First-principles data

Cd4SnSiO8 [I-4]
functional: RPBE
theoretical band-gap energy: 1.13 eV